Simulation summary

LDA gives ordered PtPdNiAl$_{0.5}$Ga$_{0.5}$ [Pmmm] (1/1 SL) (remark: doubtful: it includes the strain energy of another functional's geometry) an enthalpy of formation of -0.5 eV atom⁻¹. HSE06 gives BaSrMgZnN [Pmmm] (1/1 SL) an enthalpy of formation of -0.2 eV atom⁻¹. r2SCAN predicts that TiRh$_{4}$ZnCdAl [P4/mmm] (3/3 SL) has an enthalpy of formation of -0.7 eV atom⁻¹. MS0 predicts that InBiV$_{2}$O$_{8}$ [P2/c] (2/2 SL) (remark: doubtful: it includes the strain energy of another functional's geometry) has an enthalpy of formation of -2.1 eV atom⁻¹. MACE-MPA-0 (machine-learned potential) gives ordered YSi$_{1.5}$Ge$_{1.5}$ [C2/m] (2/2 SL) an enthalpy of formation of -0.4 eV atom⁻¹. HSE06 predicts that LaTaO$_{4}$ [P2/c] has an enthalpy of formation of -3.4 eV atom⁻¹. r2SCAN gives Zn2GaAl [C2/m] an enthalpy of formation of 0.1 eV atom⁻¹. PET-MAD-S 1.6 (machine-learned potential) predicts that Rb2AgCuTe2 [P-6m2] has an enthalpy of formation of -0.7 eV atom⁻¹. PET-OMat-S (machine-learned potential) gives CeAgGe [P6$_{3}$mc] an enthalpy of formation of -0.5 eV atom⁻¹. SevenNet-0 (machine-learned potential) gives TaSbRh6 [P4/mmm] (2 + 2 superlattice) an enthalpy of formation of -0.4 eV atom⁻¹. r2SCAN gives Nb2SiB [P63/mmc] an enthalpy of formation of -0.6 eV atom⁻¹. r2SCAN gives CsAg$_{2}$IBrCl [Pmmn] (2/2 SL) an enthalpy of formation of -1.1 eV atom⁻¹. HSE06 gives ordered AlSb$_{0.5}$As$_{0.5}$ [P-6m2] (3/3 SL) an enthalpy of formation of -0.1 eV atom⁻¹. HSE06 predicts that tetragonal Mo$_{2}$B [I4/mcm] has an enthalpy of formation of -0.3 eV atom⁻¹. In the lab, it shows a formation enthalpy of -0.369 eV/atom (tetragonal). PET-MAD-S 1.6 (machine-learned potential) gives Os8AlGa [P4/m] (1 + 1 superlattice) an enthalpy of formation of 0.1 eV atom⁻¹. MS-PBEl gives γ-MoC [P-6m2] (remark: doubtful: it includes the strain energy of another functional's geometry) an enthalpy of formation of -0.1 eV atom⁻¹. In experiments on it, the formation enthalpy is -8.4 kJ/mol (simple hexagonal, 298 K). PBEsol predicts that TaNi$_{4}$Zn [F-43m] has an enthalpy of formation of -0.2 eV atom⁻¹. LDA predicts that a 2D sheet of InSb$_{2}$Se has an enthalpy of formation of -0.1 eV atom⁻¹. PBEsol predicts that Al$_{2}$S$_{2}$Te [I4$_{1}$md] has an enthalpy of formation of -0.9 eV atom⁻¹. HSE06 gives BaPbTi$_{2}$S$_{6}$ [P4/mmm] (1/1 SL) an enthalpy of formation of -1.3 eV atom⁻¹. r2SCAN+D3(BJ) predicts that ordered YSn$_{0.5}$Ge$_{0.5}$ [C2/m] (2/2 SL) (remark: doubtful: it includes the strain energy of another functional's geometry) has an enthalpy of formation of -1.0 eV atom⁻¹. PBEsol gives TaTiCo2Pt2Al2 [P2/m] (2 + 2 superlattice) an enthalpy of formation of -0.6 eV atom⁻¹. MS0 predicts that CrO$_{2}$ [R3m] (remark: doubtful: it includes the strain energy of another functional's geometry) has an enthalpy of formation of -1.7 eV atom⁻¹. In the lab, CrO2 (P42/mnm) shows a formation enthalpy of -598 kJ/mol (298 K). PBEsol gives ordered Y$_{3}$Zn$_{0.5}$Cd$_{0.5}$N [P4/mmm] (1/1 SL) an enthalpy of formation of -0.8 eV atom⁻¹.